Calculated properties

AlCa3Sb3 (Pnma, no. 62) / r²SCAN+rVV10 shifted to the HSE06 gap / refractive index at long wavelengths 3.23 / electronic permittivity 10.4 / refractive index at 589 nm 4.30 / birefringence at long wavelengths 0.063 / birefringence at 589 nm 0.478 / onset of direct absorption at 1 per μm 1.51 eV
C11H14N2OS (P-1, no. 2) / r²SCAN+rVV10 shifted to the HSE06 gap / onset of direct absorption at 1 per μm 4.16 eV / calculated onset above band gap 0.04 eV / onset of direct absorption at 10 per μm 4.60 eV / direct absorption at 589 nm 0.00 per μm / efficiency of an ideal solar cell 0.5 μm thick by direct absorption 0.0 %
Hf2RhGa2 (P4/mbm) / r²SCAN / mean Bader basin volume (Hf) 14.8 Å³ / mean Bader basin volume (Rh) 21.9 Å³ / mean Bader basin volume (Ga) 17.1 Å³
Sr8As5P (I-4, no. 82) / r²SCAN+rVV10 / field gradient Vzz (P) 1.87 ×10²¹ V/m² / field gradient's asymmetry (P) 0.00
GaAgSiO4 (I-4, no. 82) / r²SCAN / electrons per atom (filled shells, Ag 4d) 9.9 / band centre from the valence band top (filled shells, Ag 4d) -1.23 eV / electrons per atom (filled shells, Ga 4s) 0.5 / band centre from the valence band top (filled shells, Ga 4s) -7.38 eV / electrons per atom (filled shells, Ga 4p) 0.8 / band centre from the valence band top (filled shells, Ga 4p) -4.83 eV
Al2Pt3PdLa2 (P3m1, no. 156) / r²SCAN / states at the Fermi level per eV per atom of its element (La 5d) 0.55 / states at the Fermi level per eV per atom of its element (La 4f) 0.083 / states at the Fermi level per eV per atom of its element (Pd 4d) 0.13 / states at the Fermi level per eV per atom of its element (Pt 5d) 0.14 / states at the Fermi level per eV per atom of its element (Al 3p) 0.55
orthorhombic CoLa2O4 (Cmce, no. 64) / r²SCAN+U / mean electron effective mass 1.20 electron masses
Zn17Y2 (P6_3/mmc, no. 194) / r²SCAN / nearest neighbours (Zn–Zn) 2.51 Å / nearest neighbours (Y–Zn) 3.04 Å
CuBiS2 (R-3m, no. 166) / r²SCAN+rVV10 / formation energy -0.24 eV per atom [experiment: CuBiS2 (Pnma): formation enthalpy -138.2 kJ/mol (298 K, EMF)]
SnInBa2Te5 (Cmc2_1, no. 36) / r²SCAN+rVV10 / states at the Fermi level per eV per atom of its element (Te 5p) 0.34
RhBaSb (P2_1/c, no. 14) / r²SCAN+rVV10 / unscreened plasma energy of free electrons 1.60 eV / least unscreened plasma energy over polarisations 1.38 eV / lowest plasmon 11.59 eV / sunlight absorbed by an opaque piece 53 % / daylight through a 10 nm film 35 % / width of hyperbolic range 0.00 eV
RhNi4 (I4/m, no. 87) / r²SCAN / plasma frequency 5.34 eV / rms Fermi velocity 3.28 ×10⁵ m/s / resistivity times mean free path 7.03 ×10⁻¹⁶ Ω m² / lowest plasma frequency 5.32 eV / highest plasma frequency 5.35 eV / resistivity times mean free path along best axis 6.75 ×10⁻¹⁶ Ω m²